{"formula": "monoclinic Al4Ga4NP7", "sg": "Cm, #8", "case": "+1.2% shear strain between [001] and [010]", "xc": "PBE", "E(ε) − E(0) [meV atom⁻¹]": 0.386, "shear stress component [GPa]": 0.525}
{"formula": "α-magnesium sulfate", "case": "-2.25% uniaxial strain along [010]", "xc": "PET-MAD-S 1.6 (machine-learned potential)", "E(ε) − E(0) [meV atom⁻¹]": 2.108, "tension-positive uniaxial stress [GPa]": -2.726}
{"formula": "monoclinic Al2NiCo", "sg": "Pm, #6", "case": "+1.6% biaxial strain in the (001) plane", "xc": "PET-OMat-S (machine-learned potential)", "E(ε) − E(0) [meV atom⁻¹]": 5.618, "mean biaxial stress (tension positive) [GPa]": 4.343}
{"formula": "4H-ZnS", "sg": "P63mc", "case": "-2.25% biaxial strain in the (0001) plane", "xc": "PBEsol", "E(ε) − E(0) [meV atom⁻¹]": 10.37, "mean biaxial stress (tension positive) [GPa]": -3.767}
{"formula": "Pt3NiGeSi3", "sg": "Pm", "case": "+3% uniaxial strain along [001]", "xc": "PET-OMat-S (machine-learned potential)", "E(ε) − E(0) [meV atom⁻¹]": 6.065, "tension-positive uniaxial stress [GPa]": 4.093}
{"formula": "monoclinic NbTaSe5", "sg": "Cm, #8", "case": "-1.5% uniaxial strain along [001]", "xc": "MACE-MPA-0 (machine-learned potential)", "E(ε) − E(0) [meV atom⁻¹]": 0.363, "tension-positive uniaxial stress [GPa]": -0.217}
{"formula": "monoclinic ordered Sn0.5Si0.5O2", "sg": "P21, #4", "case": "-0.5% biaxial strain in the (010) plane", "xc": "SevenNet-l3i5+D3(BJ) (machine-learned potential)", "E(ε) − E(0) [meV atom⁻¹]": 0.130, "mean biaxial stress (tension positive) [GPa]": -0.302}
{"formula": "trigonal ordered ZnSe0.5Te0.5", "sg": "P3m1, #156", "case": "+1% biaxial strain in the (0001) plane", "xc": "PBEsol", "E(ε) − E(0) [meV atom⁻¹]": 1.427, "mean biaxial stress (tension positive) [GPa]": 1.118}